Relaxed structures from a DFT study of the step H2O → OH* + H* (H2O dissociates at a bond to H) on bare Mo(110)

They can include metastable forms, forms that only their symmetry keeps from distorting, and reference structures, such as a clean host or a free molecule. Many lattices were held, and may come from another functional. Learned potentials proposed many of the starting structures, and made any amorphous part.

A slab (2 H, 64 Mo and 1 O atoms), relaxed in r2SCAN+rVV10 with the first 32 atoms held:
67
Lattice="10.8912 0 0 -3.6304 10.2683 0 0 0 19" pbc="T T F"
Mo 0.908 1.284 4.75
Mo 3.63 1.284 4.75
Mo 6.353 1.284 4.75
Mo 9.076 1.284 4.75
Mo 0 3.851 4.75
Mo 2.723 3.851 4.75
Mo 5.446 3.851 4.75
Mo 8.168 3.851 4.75
Mo -0.908 6.418 4.75
Mo 1.815 6.418 4.75
Mo 4.538 6.418 4.75
Mo 7.261 6.418 4.75
Mo -1.815 8.985 4.75
Mo 0.908 8.985 4.75
Mo 3.63 8.985 4.75
Mo 6.353 8.985 4.75
Mo 0 0 6.973
Mo 2.723 0 6.973
Mo 5.446 0 6.973
Mo 8.168 0 6.973
Mo -0.908 2.567 6.973
Mo 1.815 2.567 6.973
Mo 4.538 2.567 6.973
Mo 7.261 2.567 6.973
Mo -1.815 5.134 6.973
Mo 0.908 5.134 6.973
Mo 3.63 5.134 6.973
Mo 6.353 5.134 6.973
Mo -2.723 7.701 6.973
Mo 0 7.701 6.973
Mo 2.723 7.701 6.973
Mo 5.446 7.701 6.973
Mo 0.891 1.281 9.191
Mo 3.623 1.293 9.22
Mo 6.358 1.276 9.19
Mo 9.075 1.281 9.202
Mo -0.003 3.849 9.201
Mo 8.166 3.846 9.199
Mo 2.725 3.852 9.221
Mo 5.436 3.862 9.207
Mo -0.909 6.419 9.194
Mo 1.822 6.421 9.203
Mo 4.538 6.434 9.185
Mo 7.26 6.417 9.204
Mo -1.823 8.986 9.197
Mo 0.914 8.986 9.2
Mo 3.634 8.984 9.195
Mo 6.354 8.985 9.204
Mo 0.009 0.009 11.331
Mo 8.159 0.005 11.315
Mo -0.869 2.571 11.332
Mo 7.235 2.573 11.322
Mo 6.359 5.136 11.31
Mo 9.066 5.13 11.332
Mo 0.814 5.205 11.33
Mo 0.007 7.701 11.323
Mo 2.731 7.662 11.325
Mo 5.438 7.688 11.321
Mo 8.154 7.72 11.317
Mo -0.931 10.266 11.329
Mo 1.825 10.26 11.336
Mo 4.615 2.534 11.379
Mo 1.741 2.619 11.371
Mo 3.595 5.146 11.375
H 4.164 0.844 12.465
O 3.262 3.458 12.776
H 3.334 3.417 13.737

A slab (2 H, 64 Mo and 1 O atoms), relaxed in rev-vdW-DF2 with the first 32 atoms held:
67
Lattice="10.8912 0 0 -3.6304 10.2683 0 0 0 19" pbc="T T F"
Mo 0.908 1.284 4.75
Mo 3.63 1.284 4.75
Mo 6.353 1.284 4.75
Mo 9.076 1.284 4.75
Mo 0 3.851 4.75
Mo 2.723 3.851 4.75
Mo 5.446 3.851 4.75
Mo 8.168 3.851 4.75
Mo -0.908 6.418 4.75
Mo 1.815 6.418 4.75
Mo 4.538 6.418 4.75
Mo 7.261 6.418 4.75
Mo -1.815 8.985 4.75
Mo 0.908 8.985 4.75
Mo 3.63 8.985 4.75
Mo 6.353 8.985 4.75
Mo 0 0 6.973
Mo 2.723 0 6.973
Mo 5.446 0 6.973
Mo 8.168 0 6.973
Mo -0.908 2.567 6.973
Mo 1.815 2.567 6.973
Mo 4.538 2.567 6.973
Mo 7.261 2.567 6.973
Mo -1.815 5.134 6.973
Mo 0.908 5.134 6.973
Mo 3.63 5.134 6.973
Mo 6.353 5.134 6.973
Mo -2.723 7.701 6.973
Mo 0 7.701 6.973
Mo 2.723 7.701 6.973
Mo 5.446 7.701 6.973
Mo 0.892 1.281 9.186
Mo 3.622 1.294 9.216
Mo 6.358 1.277 9.186
Mo 9.076 1.281 9.197
Mo -0.003 3.848 9.196
Mo 8.165 3.846 9.194
Mo 2.725 3.851 9.215
Mo 5.435 3.862 9.202
Mo -0.91 6.42 9.189
Mo 1.822 6.421 9.197
Mo 4.537 6.434 9.18
Mo 7.259 6.417 9.2
Mo -1.824 8.986 9.191
Mo 0.914 8.986 9.196
Mo 3.634 8.984 9.19
Mo 6.354 8.985 9.2
Mo 0.009 0.009 11.327
Mo 2.694 0 11.321
Mo 8.159 0.006 11.31
Mo -0.871 2.571 11.326
Mo 7.238 2.574 11.316
Mo 6.357 5.139 11.304
Mo 9.065 5.133 11.326
Mo 0.814 5.203 11.32
Mo 0.003 7.702 11.317
Mo 2.73 7.663 11.321
Mo 5.438 7.689 11.316
Mo 8.156 7.718 11.312
Mo 1.833 10.252 11.327
Mo 4.616 2.532 11.37
Mo 1.745 2.626 11.366
Mo 3.588 5.145 11.368
H 4.168 0.836 12.463
O 3.273 3.455 12.778
H 3.348 3.411 13.749

A slab (2 H, 64 Mo and 1 O atoms), relaxed in PBEsol with the first 32 atoms held:
67
Lattice="10.8912 0 0 -3.6304 10.2683 0 0 0 19" pbc="T T F"
Mo 0.908 1.284 4.75
Mo 3.63 1.284 4.75
Mo 6.353 1.284 4.75
Mo 9.076 1.284 4.75
Mo 0 3.851 4.75
Mo 2.723 3.851 4.75
Mo 5.446 3.851 4.75
Mo 8.168 3.851 4.75
Mo -0.908 6.418 4.75
Mo 1.815 6.418 4.75
Mo 4.538 6.418 4.75
Mo 7.261 6.418 4.75
Mo -1.815 8.985 4.75
Mo 0.908 8.985 4.75
Mo 3.63 8.985 4.75
Mo 6.353 8.985 4.75
Mo 0 0 6.973
Mo 2.723 0 6.973
Mo 5.446 0 6.973
Mo 8.168 0 6.973
Mo -0.908 2.567 6.973
Mo 1.815 2.567 6.973
Mo 4.538 2.567 6.973
Mo 7.261 2.567 6.973
Mo -1.815 5.134 6.973
Mo 0.908 5.134 6.973
Mo 3.63 5.134 6.973
Mo 6.353 5.134 6.973
Mo -2.723 7.701 6.973
Mo 0 7.701 6.973
Mo 2.723 7.701 6.973
Mo 5.446 7.701 6.973
Mo 0.891 1.28 9.162
Mo 3.621 1.294 9.19
Mo 6.358 1.277 9.163
Mo 9.075 1.281 9.174
Mo -0.003 3.848 9.173
Mo 8.165 3.846 9.171
Mo 2.724 3.852 9.189
Mo 5.435 3.864 9.178
Mo -0.91 6.42 9.166
Mo 1.822 6.421 9.174
Mo 4.538 6.435 9.156
Mo 7.259 6.417 9.177
Mo -1.824 8.985 9.168
Mo 0.913 8.986 9.172
Mo 3.634 8.984 9.168
Mo 6.354 8.985 9.177
Mo 0.008 0.011 11.271
Mo 8.16 0.005 11.255
Mo 4.608 2.534 11.315
Mo -0.87 2.573 11.271
Mo 1.75 2.627 11.311
Mo 7.238 2.573 11.261
Mo 3.586 5.142 11.313
Mo 6.36 5.138 11.251
Mo 9.067 5.133 11.271
Mo 0.814 5.203 11.268
Mo 0.005 7.7 11.264
Mo 2.729 7.663 11.267
Mo 5.438 7.688 11.261
Mo 8.156 7.718 11.257
Mo -0.933 10.265 11.267
Mo 1.83 10.256 11.273
H 4.162 0.849 12.383
O 3.273 3.457 12.7
H 3.344 3.416 13.671
